Computed values

| crystal | symmetry | method | result |
|---|---|---|---|
| hexagonal Sc<sub>3</sub>PdAl<sub>3</sub>Sn<sub>2</sub> | P-62m | r²SCAN | mean Bader charge (Sc) 1.48 e; mean Bader charge (Pd) -3.21 e; mean Bader charge (Al) 1.07 e; mean Bader charge (Sn) -2.22 e |
| monoclinic Fe<sub>2</sub>Ni<sub>5</sub>Rh<sub>5</sub> | C2/m | r²SCAN | mean Bader charge (Fe) 0.61 e; mean Bader charge (Ni) 0.09 e; mean Bader charge (Rh) -0.34 e |
| hexagonal CsGdS<sub>2</sub> | P6<sub>3</sub>/mmc | r2SCAN+rVV10 | mean Bader charge (Cs) 0.78 e; mean Bader charge (Gd) 1.94 e; mean Bader charge (S) -1.36 e |
| triclinic C<sub>9</sub>H<sub>7</sub>N<sub>5</sub> | P-1 | r2SCAN+rVV10 | mean Bader charge (C) 0.26 e; mean Bader charge (H) 0.11 e; mean Bader charge (N) -0.61 e |
| cubic AgHf<sub>4</sub>Te<sub>8</sub> | F-43m | r2SCAN+rVV10 | mean Bader charge (Ag) 0.13 e; mean Bader charge (Hf) 1.81 e; mean Bader charge (Te) -0.92 e |
| tetragonal CaPd<sub>3</sub>Ge | P4mm | r²SCAN | mean Bader charge (Ca) 1.45 e; mean Bader charge (Pd) -0.55 e; mean Bader charge (Ge) 0.19 e |
| Y2Mg17Ru4 | I-42m | r²SCAN | mean Bader charge (Y) 1.22 e; mean Bader charge (Mg) 1.18 e; mean Bader charge (Ru) -5.60 e |
| UCu₂Ca₂S₅ | C2/m | r²SCAN | mean Bader charge (Ca) 1.55 e; mean Bader charge (Cu) 0.46 e; mean Bader charge (U) 2.02 e; mean Bader charge (S) -1.21 e |
| Ni2AuGa | P4/mmm | r²SCAN | mean Bader charge (Ni) 0.04 e; mean Bader charge (Au) -0.69 e; mean Bader charge (Ga) 0.60 e |
| RbYb(SO4)2 | P2/c | r²SCAN | mean Bader charge (Rb) 0.92 e; mean Bader charge (Yb) 2.28 e; mean Bader charge (S) 4.08 e; mean Bader charge (O) -1.42 e |
| monoclinic TaRhPt<sub>3</sub> | C2/c | r²SCAN | mean Bader charge (Ta) 1.78 e; mean Bader charge (Rh) -0.16 e; mean Bader charge (Pt) -0.54 e |
| tetragonal BaAl<sub>2</sub>Te<sub>4</sub> | I422 | r2SCAN+rVV10 | mean Bader charge (Ba) 1.46 e; mean Bader charge (Al) 2.00 e; mean Bader charge (Te) -1.36 e |
| orthorhombic AuAlTe<sub>2</sub> | Ibam | r2SCAN+rVV10 | mean Bader charge (Au) -0.19 e; mean Bader charge (Al) 1.97 e; mean Bader charge (Te) -0.89 e |
| MgBaB₂O₅ | P2₁/c | r²SCAN | mean Bader charge (Ba) 1.64 e; mean Bader charge (Mg) 1.77 e; mean Bader charge (B) 2.40 e; mean Bader charge (O) -1.64 e |
| monoclinic AuGaS<sub>2</sub> | Cc | r²SCAN | mean Bader charge (Au) 0.15 e; mean Bader charge (Ga) 1.31 e; mean Bader charge (S) -0.73 e |
| orthorhombic Nb<sub>14</sub>WFe | Cmmm | r²SCAN | mean Bader charge (Nb) 0.12 e; mean Bader charge (W) -1.00 e; mean Bader charge (Fe) -0.67 e |
| NiAs-type AlAs | P63/mmc | r²SCAN | mean Bader charge (Al) 2.00 e; mean Bader charge (As) -2.00 e |
| Ba2CuO4 | I4/mmm | r²SCAN | mean Bader charge (Ba) 1.55 e; mean Bader charge (Cu) 1.39 e; mean Bader charge (O) -1.12 e |
| C14H12N2O4SZn | P-1 | r2SCAN+rVV10 | mean Bader charge (N) -1.36 e; mean Bader charge (H) 0.09 e; mean Bader charge (Zn) 1.33 e; mean Bader charge (C) 0.14 e; mean Bader charge (O) -1.41 e; mean Bader charge (S) 4.04 e |
| orthorhombic Zr<sub>2</sub>RhIr | Cmcm | r²SCAN | mean Bader charge (Zr) 1.70 e; mean Bader charge (Rh) -1.34 e; mean Bader charge (Ir) -2.06 e |
| monoclinic Au<sub>12</sub>In<sub>5</sub>Ga<sub>2</sub> | C2/m | r²SCAN | mean Bader charge (Au) -0.46 e; mean Bader charge (In) 0.82 e; mean Bader charge (Ga) 0.75 e |
| orthorhombic La<sub>2</sub>Ga<sub>2</sub>Sn | Cmcm | r²SCAN | mean Bader charge (La) 1.36 e; mean Bader charge (Ga) -0.73 e; mean Bader charge (Sn) -1.26 e |
| orthorhombic LuYCr<sub>2</sub>O<sub>8</sub> | F222 | r2SCAN+U | mean Bader charge (Lu) 2.29 e; mean Bader charge (Y) 2.30 e; mean Bader charge (Cr) 2.11 e; mean Bader charge (O) -1.10 e |
| La2C2Te | C2/c | r²SCAN | mean Bader charge (La) 1.70 e; mean Bader charge (C) -1.04 e; mean Bader charge (Te) -1.31 e |